crystal	symmetry	system	method	remark	result
OH-terminated amorphous Al2O3 (7.2 OH nm⁻²)	-	reaction Mo(cht)(CO)3 → Mo(cht)(CO)2* + CO (Mo(cht)(CO)3 = tricarbonyl(cycloheptatriene)molybdenum) at a full inhibitor layer of bis(dimethylamino)dimethylsilane (bound by SiMe2(NMe2)2 + H* → SiC4H12N* + C2H7N; 1.8 per nm²), 1.11 nm² cell	optB88-vdW//r2SCAN+rVV10	not checked against measurements; from a constrained structure, not a true saddle; one patch of a glass that a learned potential made; the constraint may raise the top; the slab has a lower form	E_TS − E(separated reactants) 1.60 eV; transition-state energy relative to the adsorbed state 2.46 eV; transition-state destabilization by the inhibitor (positive if raised), inhibited minus uninhibited surface at their respective best sites 1.45 eV
β-Si3N4(0001) with 6.0 NH2 and 6.0 NH per nm²	-	etch step (*N)HfF3 + HF(g) → *NH + HfF4(g) (HF breaking the last Hf-N back bond; once the site has reacted with 2 HF; Hf in place of the reacting Si atom; the site also has a dative bond to *NH2), 1.50 nm² cell	r2SCAN+rVV10	-	HOMO level of the slab before the etch step (E_vac = 0) -5.11 eV; vacuum-referenced lowest unoccupied eigenvalue of the slab prior to the step -0.99 eV; highest occupied orbital energy ε_HOMO of the slab relative to E_vac (post-step, any volatile product removed) -4.28 eV; lowest unoccupied energy level of the slab relative to vacuum after the reaction step and removal of any gaseous product -0.55 eV
elementary step CHCHCHCHCH* → CHCHCH* + C2H2* on Si-terminated RhSi(011) in the MnP structure (b < a < c setting)	-	-	harmonic transition-state theory on optB88-vdW//rev-vdW-DF2	the same calculation in rev-vdW-DF2 missed its lab check on barriers	base-10 logarithm of the forward reaction rate constant in s⁻¹ at 200 °C 1.6; base-10 logarithm of the forward reaction rate constant in s⁻¹ at 300 °C 3.7; base-10 logarithm of the forward reaction rate constant in s⁻¹ at 400 °C 5.2; log10(k_rev/s⁻¹) at 300 °C, per site at unit coverages 1.5
the gas-phase reaction PH2(CF3) → PH2 + CF3	-	-	a collision-limit estimate on ωB97M(2)//PBE0-D3(BJ)	not checked against measurements	upper-limit estimate of log10(k_∞ / s⁻¹) at T = 200 °C -15.4; upper-limit estimate of log10(k_∞ / s⁻¹) at T = 300 °C -9.6; upper-limit estimate of log10(k_∞ / s⁻¹) at T = 400 °C -5.5
elementary step cyclo[C(CHCH2)CHCHCHCHCH]* → cyclo[C(CHCH)CHCHCHCHCH]* + H* on the Mo(111) surface	-	-	optB88-vdW//rev-vdW-DF2	not checked against measurements	reaction energy E_rxn, non-interacting separate adsorbates 0.05 eV
NiSi	Pnma	free-standing 0.67 nm thick (010) film, 4 atomic layers, with 3.5 N atoms/nm² adsorbed in an ordered layer on the top face	r2SCAN meta-GGA	-	electronic density of states D(E_F) per atom of the conducting material 0.283 states/(eV atom)
pristine RuAl (110) facet	-	C atom (bonded to 2 H and C, and to Ru of the surface) of intact adsorbed C2H4, coverage 1.00 per nm²	r2SCAN on r2SCAN+rVV10 geometries	-	Q_Bader of C (ground state) -0.15 e; q_Bader(C) with the core hole (hole charge included) -1.17 e; screening electrons gained by the adsorbate with the core hole (Bader count, which overstates charge transfer) 0.76
C	Fd-3m, #227	As replacing C at the 90° Lomer dislocation, Burgers vector 1/2⟨110⟩, line along ⟨110⟩, glide plane (001), core structure: 5/7 ring, one defect per 10.1 Å of line	r2SCAN meta-GGA	this method missed its lab check in Si; the crystal between the cell's cores is strongly sheared	dislocation binding energy of the defect with charge +1, positive if attractive 4.98 eV; dislocation binding energy of the defect with charge 0, positive if attractive 7.00 eV